Computed values

DFT-LDA run on monoclinic CdPTe3 in C2/m, (001)-plane biaxial strain: +2.4% finished: calculated minimum direct band gap = 0.522 eV
r2SCAN+D3(BJ) run on monoclinic HfPtTe4 in P2/m, at 1 GPa finished: electronic density of states near the Fermi level (within about 0.2 eV) = 0.290 states/eV per atom
DFT (PBEsol) run on orthorhombic VWSe4 in Cmmm finished: ρ = 7.504 g/cm^3, avg. NN distance rNN = 2.446 Å, unit-cell edge length a = 8.511 Å, unit-cell edge length b = 8.648 Å, lattice parameter c = 3.311 Å, average nearest-neighbor distance at the 6-coordinate V site = 2.435 Å
DFT (PBEsol) run on SrHfS3 in Pm-3m finished: formation energy from the elements = -1.74 eV per atom
optB88-vdW run on NbW2MoSe8 in Imm2, +1.5% biaxial strain in the (010) plane (remark: doubtful) finished: electronic density of states near the Fermi level (within about 0.4 eV) = 0.276 states/eV per atom
r2SCAN meta-GGA run on rock-salt silver(I) fluoride, (110)-plane biaxial strain: -0.5% (remark: doubtful) finished: electronic density of states near the Fermi level (within about 0.2 eV) = 0.093 states/eV per atom
rev-vdW-DF2 run on tetragonal ZnSn3O4 in P4mm finished: electron effective mass = 0.57 m_e
MEAM (force field) run on aluminum nitride, (0001)-plane biaxial strain: -2.4% finished: energy difference ΔE with respect to the unstrained lattice = 14.39 meV per atom, average in-plane stress (tensile positive) = -9.506 GPa
DFT (PBE) run on beta-tellurium trioxide (remark: doubtful) finished: total (electronic + ionic) dielectric constant = 15.0
DFT (PBEsol) run on BAlAsSb in P3m1 finished: average volume per atom = 20.5 A^3/atom
DFT (PBE) run on CsCl-type ruthenium monosilicide in Pm-3m finished: average volume per atom = 12.7 A^3/atom
DFT (PBE) run on orthorhombic ordered Hf0.5Zr0.5O2 in Cmmm finished: average volume per atom = 12.8 A^3/atom